| formula | symmetry | case | functional | result | observed |
|---|---|---|---|---|---|
| PbGe₉ | Imm2, no. 44 | - | DFT (r2SCAN) | volume 24.4 Å^3/atom | - |
| GeSiSb₂O | Cc, no. 9 | ε_[001] = -2%, uniaxial | DFT (PBEsol) | longest O–X distance (X = first-shell neighbor) 1.871 Å; average transverse strain -0.878 % | - |
| CoPd3 | P4/mmm | at 16 GPa | DFT (PBEsol) | magnetic moment per atom 0.71 Bohr magnetons per atom | CoPd3 (phase not stated) at ambient pressure: saturation moment per atom 0.85 μB (extrapolated to 0 K and infinite field, magnetic induction) |
| Mn3PtAu2Sb3 | P3m1 | - | PET-OMat-S (machine-learned potential) | bulk modulus B_0 88 GPa | - |
| InGaC₃N₆ | R3c, no. 161 | - | DFT (r2SCAN) | direction-averaged hole mass m_h (harmonic mean) 2.004 m_0 | - |
| ScBiO₂S | I4mm, no. 107 | - | DFT (PBEsol) | electron effective mass m* 0.51 m_0 | - |
| NaS (disodium disulfide) | Pm3̄m, no. 221 | pressure: 6 GPa | DFT (LDA) | DOS near E_F (about ±0.2 eV) 0.704 states/eV per atom; average Fermi velocity 6.116 10⁵ m/s; ΔH relative to P63/mmc 242.4 meV atom⁻¹ | - |
| cubic BAs | F-43m | - | AM05 | theoretical electronic band gap 1.16 eV | band gap 1.8 eV (approximate value) |
| Na4CuPdF8 | P-1 | +1.2% biaxial strain in the (001) plane | hybrid DFT (HSE06) | theoretical electronic band gap 3.53 eV | - |
| Zr₄CdAlC₂ | P6̄m2, no. 187 | - | DFT (PBEsol) | DOS near E_F (about ±0.2 eV) 0.591 states/eV per atom | - |
| Si₃C₅ | P4̄3m, no. 215 | - | DFT (r2SCAN) | softest optical mode frequency at q = 0 (negative if unstable) 394.9 cm-1 | - |
| GeSiC₂ | R3m, no. 160 | - | HSEsol | theoretical electronic band gap 1.85 eV | - |
| Ag2Si2O5 | P2 | - | DFT (r2SCAN) | electron effective mass m* 0.57 m_0 | - |
| Al₂PSb | P3m1, no. 156 | uniaxial ε_[112̄0] = -3%, ε_⊥ = 0 | DFT (PBEsol) | avg. NN distance r_NN 2.429 Å; shortest Sb–neighbor distance in the first coordination shell 2.568 Å; longest Sb–X distance (X = first-shell neighbor) 2.645 Å | - |
| Na₄SeSO₈ | F222, no. 22 | ε_[100] = -1.2%, uniaxial | DFT (r2SCAN) | longest Na–X distance (X = first-shell neighbor) 2.557 Å; average transverse strain 0.350 % | - |
| wurtzite cadmium monosulfide | P6₃mc, no. 186 | -0.8% (0001) biaxial strain | HSE06@PBE | theoretical electronic band gap 1.98 eV | unstrained CdS (P63mc): band gap 2.53 eV (298 K) |